{"compound": "monoclinic hafnium oxide", "space_group": "P2_1/c", "system": "Ca–Zr defect pair (Ca_Hf–Zr_Hf), charge -1, spin 1/2, about C1 symmetry, nucleus: Hf with 7 O at 1.97 to 2.27 Å, 2.12 Å from the atom with the most spin", "method": "hybrid DFT (HSE06)", "remark": "this charge is never the stable one", "net spin on the atom (in its Voronoi cell) [electrons]": -0.012, "net s spin on the atom (in its PAW sphere) [electrons]": -0.001, "net d spin on the atom (in its PAW sphere) [electrons]": -0.012}
{"compound": "4H-silicon carbide", "system": "Ru in an interstitial position, 4H polytype, charge -1, spin 1/2, about C1 symmetry, nucleus: Si with 4 C at 1.86 to 2.01 Å and 1 Ru at 2.28 Å, 2.28 Å from the atom with the most spin", "method": "DD-PBE0 on HSE06 geometries", "net spin on the atom (in its Voronoi cell) [electrons]": 0.009}